PBEsol predicts that W<sub>2</sub>MoGeSi<sub>5</sub> [Cm] has a ΔE<sub>f</sub> of -0.42 eV per atom.
r2SCAN gives NbGe<sub>2</sub> [P3<sub>2</sub>12] (remark: doubtful: the average over energy may be far from the value at the Fermi level itself, and can even change the other way) a near-Fermi-level density of states (DOS, window half-width ≈ 0.4 eV) of 0.341 states/eV per atom.